Computed values

Q: What does PBEsol, harmonic give for K2BaSiO4 (space group I4/mcm) (element: Si)?
A: The PBEsol rms displacement of Si along one axis at 298 K is 0.079 Å.